{"compound": "intermetallic Y4Zn3Ga", "space_group": "No. 166", "system": "at 2 GPa", "method": "DFT (PBEsol)", "V/N [Å^3/atom]": 21.3}